With r2SCAN, we obtain for Y₅Si₂Sb₂ [Cmce] an E_f of -1.08 eV atom⁻¹. Calculations on Zr6MnBi2 [P-62m] with r2SCAN yield an E_f of -0.34 eV atom⁻¹. With derived from AMSET without the carriers' screening of phonons (r²SCAN's bands fitted to HSE06's, with spin-orbit coupling), and from the phonons' Boltzmann equation (r²SCAN), we obtain for LaVN₃ [P1] a peak n-type ZT at 900 K with the lattice thermal conductivity scaled from 300 K of 0.253. With r2SCAN, we obtain for the (111) surface of BaCu3As2 [C2/m] a γ_surf of 0.62 J/m2. With HSE06, we obtain for Na₂MnO₃ [C2/m] a Δn at 248 nm (HSE06 bands) of 0.327 and a refractive index n at 248 nm from the HSE06 band structure of 2.15. Calculations on GeV₂O₆ [P-1] (temperature: 300) with Boltzmann equation in the hybrid HSE06 yield an average phonon broadening relative to mode frequency at 300 K from the BTE with the HSE06 hybrid functional of 2.00 % and a wave-like tunneling fraction of κL at 300 K from the Boltzmann transport equation with HSE06 of 4.00 %. Calculations on AgAu7 [Fm-3m] with r2SCAN yield a net magnetization of 0.00 μB per atom. With HSE06, we obtain for Mg₂CdZnS₄ [Pmn2₁] an atomic volume of 22.6 A^3/atom. Calculations on CaMnO3 [Pnma] with r2SCAN yield an atomic volume of 10.2 A^3/atom. With HSE06, we obtain for silver metasilicate (Ag₂SiO₃) [P2₁2₁2₁] a net magnetization of 0.00 μB per atom. Calculations on Li₂Ta₄O₁₁ (01-12) [R-3c] with r²SCAN+rVV10 yield a γ_surf of 1.26 J/m2. With PBE0, we obtain for CaY₂O₄ [Pnma] an E_f of -3.47 eV atom⁻¹. With PBE0, we obtain for Li2ZrTeO6 [R3] (remark: without LO-TO splitting) a highest Γ-point phonon frequency of 835 cm-1. Calculations on cubic zirconium tungstate [P2₁3] with r²SCANh yield an εs of 11.1. Calculations on LaCrTeO₆ [P-31c] with HSE06 (remark: without scattering by spins) yield a κ_lat (a axis, 300 K, HSE06 BTE) of 9.24 W m⁻¹ K⁻¹, a lattice contribution to the thermal conductivity along b at 300 K (Boltzmann transport, HSE06 hybrid functional) of 9.24 W m⁻¹ K⁻¹, a phonon thermal conductivity along c at 300 K from Boltzmann transport calculations with the HSE06 hybrid functional of 6.51 W m⁻¹ K⁻¹, an isotopically pure mean κL at 300 K (HSE06, BTE) of 8.40 W m⁻¹ K⁻¹ and a HSE06 BTE lattice thermal conductivity κL in the best-conducting direction at 300 K of 9.24 W m⁻¹ K⁻¹. Calculations on LaAuO₃ [Pbcm] with HSE06 yield a calculated bandgap of 3.58 eV.